Computed values

chlorine in copper at 800 K by DFT-r2SCAN → GB segregation free energy -1.05 eV, segregation energy at the most favourable site -1.34 eV, volume increase per atom of solute in solid solution 8.57 Å3
cubic Pt(110) on orthorhombic ZrPtGe(001), lattice match 3 by r²SCAN+rVV10 → interfacial work of separation 4.44 J m⁻², shortest film–substrate distance 2.42 Å, ΔΦ (Pt relative to ZrPtGe) 0.972 eV
cubic Au(111) on cubic AlSb(111)A, lattice match 2 by r²SCAN+rVV10 → shortest film–substrate distance 2.55 Å, interface dipole barrier 1.24 eV
Fm-3m Pt(100) on Fm-3m SrSe(100) by r²SCAN+rVV10 (remark: this method failed a lab check: work of separation) → interfacial work of separation 1.62 J m⁻²
rhombohedral PtCoO₂(011̄2)/hexagonal GaN(0001)A interface by r²SCAN+rVV10 with HSE06 band edges (remark: this method failed a lab check: a barrier's change between two metals on one substrate) → Schottky barrier height for electrons 1.64 eV, Schottky barrier height for holes 1.56 eV
cubic TaN(100) on rhombohedral Al₂O₃(011̄2) by r²SCAN+rVV10 (remark: this method failed a lab check: work of separation) → interfacial work of separation 1.41 J m⁻²
cubic NaBr(100)/orthorhombic LaAsTe(100) interface, lattice match 2 by r²SCAN+rVV10 with HSE06 band edges → valence-band edge of NaBr above that of LaAsTe -2.99 eV, conduction-band edge of NaBr above that of LaAsTe 1.89 eV
cubic Au(100) on cubic ScAs(100) by r²SCAN+rVV10 → interfacial work of separation 1.63 J m⁻², shortest film–substrate distance 2.52 Å, ΔΦ (Au relative to ScAs) 0.807 eV